DFT results

magnesium–sulfur neutral-atom pair in isolation, lowest electronic state found, relative to the separate atoms by scalar-relativistic LDA (remark: not checked against measurements) => interatomic potential energy U(r) at r = 1.5 Å 4.515 eV, interatomic potential energy U(r) at r = 1.6 Å 1.566 eV, interatomic potential energy U(r) at r = 1.8 Å -1.687 eV, interatomic potential energy U(r) at r = 2 Å -2.826 eV
TiO₂ in the rutile structure with Dy on 1 of the Ti sites and F on 1 of the O sites in 8 formula units, lowest arrangement found, stress-free, space group Cm, the ideal rutile cell's axes a ≤ b, single domain at 0 K and fixed strain by r2SCAN+rVV10 with PBEsol's Born charges and ε∞ (remark: this method missed its lab check; undoped rutile TiO2 comes out much too soft) => secant permittivity along b between ±1 MV/cm 68.9, polarisation response to a 1 MV/cm field along b, in the less polarisable sense 5.97 μC/cm², energy-storage density W at E = 1 MV/cm (E ∥ b, stiffer polarity) 2.98 J/cm³, b-axis polarization induced by a 1 MV/cm field of the softer polarity 6.05 μC/cm², energy-storage density W at E = 1 MV/cm (E ∥ b, softer polarity) 3.03 J/cm³
Si0.5Ge0.5(100)-(2×1), with one H on each dimer atom, surface Si atom (bonded to Si and 3 Ge; 1.3 Å below the surface's top heavy atom) by PBEsol ΔSCF on r2SCAN+rVV10 geometries (remark: one random arrangement of the alloy) => vacuum-referenced Si 2p3/2 core-level binding energy calibrated against one experimental peak 104.08 eV, Si 2p3/2 relative binding energy (substrate line set to zero) 0.00 eV
reaction Ni(tmeda)Cl2* → Ni(CH3N(CH3)CH2CHN(CH3)CH3)Cl2* + H* on Al/Ni-terminated NiAl(110), tmeda: tetramethylethylenediamine by r2SCAN+rVV10//rev-vdW-DF2 (remark: this method puts whole depositions too far uphill; may be bound too weakly, as this method favours another spin) => reaction energy at infinite separation of the adsorbed species -0.16 eV
germanium-I, N_Ge–Oᵢ complex, at the measured lattice, charge -1, atom: Ge with 1 O at 1.77 Å, 1 N at 1.90 Å and 2 Ge at 2.44 to 2.53 Å, 1.8 Å from the defect by r2SCAN ΔSCF (remark: such values missed their lab check; one k-point can split like atoms by about 0.3 eV; it made Ge-O's shifts about four times too small) => Ge 2p XPS chemical shift relative to the defect-free host 0.47 eV
MnP-type tungsten phosphide, r2SCAN structure, axes b < a < c by r2SCAN + Boltzmann transport with a constant mean free path (remark: not checked against measurements) => orbital magnetoresistance with the field perpendicular to the current (three-axis average, field × mean free path = 100 T nm) 0.92 %, orbital magnetoresistance with the field perpendicular to the current (three-axis average, field × mean free path = 1000 T nm) 29 %, orbital Δρ/ρ (B ∥ I, three-axis average, Bℓ = 100 T nm) 0.49 %, orbital Δρ/ρ (B ∥ I, three-axis average, Bℓ = 1000 T nm) 11 %
bare Ru(0001), reaction Ru(tmm)(CO)3 → Ru(tmm)(CO)2* + CO* (Ru(tmm)(CO)3 = tricarbonyl(trimethylenemethane)ruthenium) at a full inhibitor layer of pyridine (bound by pyridine → pyridine*; 2.5 per nm²), less one molecule per cell,, 1.57 nm² cell by r2SCAN+rVV10 => shorter of the two reacting Ru-C distances at the TS 2.02 angstrom, max of the two reacting Ru-C distances at the TS 2.54 angstrom, interatomic distance of the reacting Ru–Ru pair in the TS geometry 2.65 angstrom
bare W(100), one impact of a neutral 15 eV He atom, incident along the normal, on a line that passes 0.46 Å from W at the top and 1.80 Å from W 1.5 Å below the top, slab at 0 K, depths below the host's highest atom, negative above it by r2SCAN molecular dynamics (remark: one trajectory, not a mean) => projectile depth in the 14.8 fs snapshot -1.39 angstrom, projectile depth in the 17.3 fs snapshot -1.80 angstrom, projectile depth in the 19.9 fs snapshot -2.21 angstrom, projectile depth in the 22.4 fs snapshot -2.63 angstrom, projectile depth in the 27.4 fs snapshot -3.48 angstrom, projectile depth in the 29.8 fs snapshot -3.90 angstrom
the sublimation 2 NbOCl3(s) → Nb2Cl6O2(g), chain structure, space group P-421m, 4 formula units per primitive cell by PBE0-D4//rev-vdW-DF2 (remark: the same calculation in rev-vdW-DF2 missed its lab check on differences between like compounds) => static sublimation energy without vibrational contributions 175.4 kJ mol⁻¹, subl. enthalpy (298 K) 171.6 kJ mol⁻¹
amorphous SiO₂ with an OH coverage of 4.1 nm⁻², etch step (*O)3Si(OH) + HF(g) → (*O)3SiF + H2O(g) (HF replacing OH, with a neighbouring group of the surface as the proton's relay), at a site where one Si atom starts bonded to O at 1.60, O at 1.63, O at 1.64, O at 1.64 Å, 1.45 nm² cell by r2SCAN+rVV10 (remark: not checked against measurements; one patch of a glass that a learned potential made; one site of one small amorphous model; the surface is metastable, as it has a lower form) => adsorption energy E_ads prior to reaction, with negative values for exothermic adsorption -0.65 eV, ΔE_rxn (separated reactants → separated products) -0.33 eV, energy of the adsorbed product state with respect to the separated reactants -0.64 eV, desorption energy (E_des) of the gas-phase product 0.31 eV
wurtzite AlN, (0001) film at +3% biaxial strain, uniform polarization reversal through the layered hexagonal structure by HSE06 on r2SCAN+rVV10 geometries => calculated E_g (at the transition state) 4.9 eV
NiI₂ on Si-terminated NiSi₂(111) by RPBE//rev-vdW-DF2 (remark: the same calculation in rev-vdW-DF2 missed its lab check on binding energies) => harmonic Gibbs free energy of adsorption at 10 Pa and 200 °C -1.05 eV, harmonic Gibbs free energy of adsorption at 10 Pa and 300 °C -0.78 eV, harmonic Gibbs free energy of adsorption at 10 Pa and 400 °C -0.51 eV